With PBEsol+D3(BJ), we obtain for WMoSe2Te2 (P-6m2) (remark: doubtful: it includes the strain energy of another functional's geometry) a ΔEf of -0.4 eV/atom.
Calculations on Al3NP2 (I-4m2) with PW91 yield an elastic stiffness coefficient c13 of 75.83 GPa, an elastic stiffness coefficient c33 of 130.2 GPa, an elastic stiffness coefficient c44 of 68.22 GPa, a Poisson's ratio (Voigt–Reuss–Hill average) of 0.265, a calculated Vickers hardness (empirical relation) of 8.408 GPa and a longitudinal wave velocity of the polycrystalline aggregate of 8.272 km s⁻¹.
With LDA, we obtain for In5GaTe2Se4 (P3m1) (+3.6% biaxial strain in the (0001) plane) a calculated VBM–CBM gap of 0.2 eV.
Calculations on trigonal tellurium (P3_121) with PBE+D3(BJ) yield a lowest optical phonon frequency at Γ (imaginary shown as negative) of 81.02 cm-1.
Calculations on Y2SSe2 (P-6m2) with HSE06@PBE yield a calculated VBM–CBM gap of 1.8 eV.
Calculations on a sheet of hafnium disulfide with PBEsol yield an EA of 5.2 eV.
Calculations on MnP-type chromium phosphide (Pnma) (+1.5% biaxial strain in the (001) plane) with r²SCAN yield a calculated VBM–CBM gap of 0.0 eV.
With PBE, we obtain for Ca4ZnO5 (I4/mmm) (+1.6% uniaxial strain along [001], other dimensions held) a calculated lowest direct band-gap energy E_dir of 2.457 eV.
With PBE, we obtain for a sheet of tin diselenide (+6% biaxial strain in its plane) an EA of 5.7 eV.
With r²SCAN, we obtain for ordered Hf0.5Zr0.5GeO4 (P2) a directionally averaged hole effective mass (harmonic mean) of 1.663 m_e.
With PET-OMat-S (machine-learned potential), we obtain for TlSe-type InGaSe2 (I4/mcm) (+0.75% biaxial strain in the (110) plane) a strain energy per atom of 0.572 meV atom⁻¹ and a ⟨σ∥⟩ (tension positive) of 0.437 GPa.
With PBE0@PBE, we obtain for chalcopyrite zinc silicon arsenide (I-42d) a calculated VBM–CBM gap of 2.4 eV. As measured, it has a band gap of 1.7 eV (chalcopyrite, 300 K, direct).
With rSCAN, we obtain for CsPbCl2Br perovskite (P4/mmm) a ΔEf of -1.7 eV/atom.
Calculations on SnSiO4 (I-4) (+0.5% biaxial strain in the (110) plane) with PBEsol yield a lowest optical phonon frequency at Γ (imaginary shown as negative) of 117.2 cm-1, a direction-averaged optical dielectric constant of 2.623 and a static refractive index n(0) averaged over directions of 1.619.
Calculations on TaNi3Cu3Ga (Pmmm) with AM05 yield a density of states within about 0.2 eV of the Fermi energy of 0.947 states/eV per atom.
Calculations on ordered In0.75Al0.25Sb0.5As0.5 (R3m) with LDA (remark: doubtful: it includes the strain energy of another functional's geometry) yield a ΔEf of -0.1 eV/atom.
Calculations on SrPbHf2O6 (Pmm2) (-3% biaxial strain in the (001) plane) with PBE yield a ⟨σ∥⟩ (tension positive) of -6.877 GPa.
With r²SCAN, we obtain for PbBi2TiO6 (R3) a V/N of 15 Å³/atom.
With PBE, we obtain for PtCuAl3 (I4mm) (on the lattice of NiCuAl3) a density of states within about 0.2 eV of the Fermi energy of 0.305 states/eV per atom.
Calculations on HfSi3C4 (P3m1) with GFN1-xTB (tight binding) yield a V/N of 13 Å³/atom.
With PBE, we obtain for VGe3 (Pm-3n) (remark: doubtful) a degree of spin polarisation around EF of -36.80 %.
With PET-OMAD-S (machine-learned potential), we obtain for ordered Sn1.5Ge0.5C (P3m1) (remark: without LO-TO splitting) a top zone-centre optical mode of 621 cm-1.
Calculations on LaDyAl2O6 (R32) with HSE06 yield a maximum site-projected spin moment of 4.917 μ_B.
With rSCAN, we obtain for a sheet of GaTe a calculated VBM–CBM gap of 1.8 eV.
With PBE+U, we obtain for K2NiF4 (I4/mmm) a magnetic moment of 0.0 μB per atom.
With r²SCAN, we obtain for a sheet of Mo2ReS5Se (+1.6% biaxial strain in its plane) (remark: doubtful) a work function φ of 4.3 eV.
Calculations on NbW2Mo (Imm2) with LDA yield a density of states within about 0.2 eV of the Fermi energy of 0.432 states/eV per atom.
With PBEsol, we obtain for wurtzite Si0.5Ge0.5 a Hill-averaged shear modulus GH of 56.08 GPa, a Hill-averaged Young's modulus of 137.0 GPa, an energy relative to the Pmma phase of 20.80 meV atom⁻¹, a Poisson's ratio (Voigt–Reuss–Hill average) of 0.221 and a calculated Vickers hardness (empirical relation) of 8.468 GPa.
Calculations on PbSi2C3 (P6_3mc) (+3% biaxial strain in the (11-20) plane) with PBEsol yield a strain energy per atom of 27.05 meV atom⁻¹ and a ⟨σ∥⟩ (tension positive) of 10.96 GPa.
With PBEsol, we obtain for zinc-blende CdS (F-43m) a bulk modulus of 61 GPa. Experiment gives CdS (wurtzite, P63mc) a bulk modulus of 62.6 GPa.
With LDA, we obtain for ordered In0.25Ga0.25Al0.5P (P1) an energy measured from that of the Pm ordering with an unlike-pair fraction of 62% of -0.014 meV atom⁻¹.
With PBE, we obtain for Li2SbOF5 (P3_1) (+1.6% biaxial strain in the (0001) plane, other dimensions held) a nearest-neighbor distance averaged over all atoms of 1.938 Å, a shortest center-to-vertex distance in the O coordination polyhedron of 1.857 Å and a distance from oxygen to the furthest atom in its first coordination sphere of 1.910 Å.